First-principles data

According to HSE06, the (111) surface of Cu2CdGeSe2S2 in Fmm2 (ending in half a plane of Cd over Se, from the bulk band edges) has a valence band maximum below the vacuum level of 5.19 eV. According to r2SCAN+rVV10, the (001) surface of BaIn2Se4 in Fddd (top layer half a layer of Ba, then Se, In2Se2, Se, Ba and Se, from the bulk band edges) has a valence band maximum below the vacuum level of 4.53 eV. At the HSE06 level, the (110) surface of Cu7O12Y in Im-3 (top layer half a layer of O, then O, from the bulk band edges) shows a valence band maximum below the vacuum level of 6.92 eV. According to r2SCAN, the (001) surface of Ag2O7P2Zn in P42/mnm (top layer half a layer of Ag, then 7 O, from the bulk band edges) has a valence band maximum below the vacuum level of 5.43 eV. At the HSE06 level, the (010) surface of monoclinic P4Ru (top layer P, then P and Ru, from the bulk band edges) shows a valence band maximum below the vacuum level of 5.65 eV. According to HSE06, the (10-11) surface of HfNb3O6 in R-3 (top layer O, then O and HfNb, from the bulk band edges) has a valence band maximum below the vacuum level of 4.69 eV. At the r2SCAN+rVV10 level, the (010) surface of B2CuF8 in C2/m (top layer 2 F, then CuB2F4, from the bulk band edges) shows a valence band maximum below the vacuum level of 8.56 eV. At the HSE06 level, the (110) surface of Be2TeSe in P-4m2 (ending in half a plane of Be over TeSe, from the bulk band edges) shows a valence band maximum below the vacuum level of 6.32 eV.